DFT results

| Formula | Symmetry | System | Theory | Remark | Result |
|---|---|---|---|---|---|
| Si | - | H interstitial adjacent to the Fe interstitial, total spin moment of 2 μB in the +1 charge state and 3 μB in the 0 charge state, with a metastable structure in the 0 charge state | HSE06 | from an extrapolated curve; such values missed their lab check | Franck–Condon shift d$_{FC}$ in charge state 0, from the geometry of charge state +1 0.43 eV |
| β-Si$_3$N$_4$ | - | S at the N position, N site in a shell of 3 Si, mean radius 1.73 Å, charge states 0 and -1 with net moments of 1 μB and 0 μB respectively | r²SCAN | one charge is never the lowest (negative U); such values missed their lab check | Franck–Condon shift d$_{FC}$ in charge state 0, from the geometry of charge state -1 1.22 eV; Huang–Rhys S of the final charge state 0 after a vertical transition at the geometry of charge state -1 26; effective vibrational energy ħΩ of the charge 0 state along the 0/-1 configuration coordinate 41 meV; Franck–Condon shift d$_{FC}$ in charge state -1, from the geometry of charge state 0 1.32 eV; Huang–Rhys S of the final charge state -1 after a vertical transition at the geometry of charge state 0 26; effective vibrational energy ħΩ of the charge -1 state along the 0/-1 configuration coordinate 46 meV |
| monoclinic HfO$_2$ | - | Ba at the Hf position, μ$_{tot}$(q = +1) = 1 μB, μ$_{tot}$(q = 0) = 0 μB | HSE06 | from an extrapolated curve; such values missed their lab check | Franck–Condon shift d$_{FC}$ in charge state +1, from the geometry of charge state 0 1.06 eV; Huang–Rhys S of the final charge state +1 after a vertical transition at the geometry of charge state 0 30 |
| 4H-SiC | P63mc | Ta on Si's site, on the quasi-cubic site of Si, net spin 0 μB at charge +1 and 1 μB at charge 0 | r²SCAN | such values missed their lab check | Franck–Condon shift d$_{FC}$ in charge state +1, from the geometry of charge state 0 0.35 eV; Huang–Rhys S of the final charge state +1 after a vertical transition at the geometry of charge state 0 9.6; effective vibrational energy ħΩ of the charge +1 state along the +1/0 configuration coordinate 30 meV; Franck–Condon shift d$_{FC}$ in charge state 0, from the geometry of charge state +1 0.30 eV; Huang–Rhys S of the final charge state 0 after a vertical transition at the geometry of charge state +1 8.5; effective vibrational energy ħΩ of the charge 0 state along the +1/0 configuration coordinate 27 meV |